Simulation summary

When gaseous MgCl(NCO)⁻ (doublet, anion of: chloro(isocyanato)magnesium) is calculated with ωB97X-D3(BJ), the zero-point energy is 0.378 eV, the lowest harmonic vibrational frequency is 41 cm-1 and the largest harmonic wavenumber is 2313 cm-1. We ran ωB97X-D3(BJ) on gaseous ZnEt(tBu) (name: (tert-butyl)(ethyl)zinc) and found that its zero-point energy is 5.054 eV. When gaseous CMe (name: methylcarbon) is calculated with ωB97X-D3(BJ), the zero-point energy is 0.968 eV, the lowest harmonic vibrational frequency is 518 cm-1 and the largest harmonic wavenumber is 3069 cm-1. When gaseous ZnBr⁺ (singlet, cation of: zinc monobromide) is calculated with ωB97X-D3(BJ), the zero-point energy is 0.022 eV and the harmonic vibrational frequency is 352 cm-1.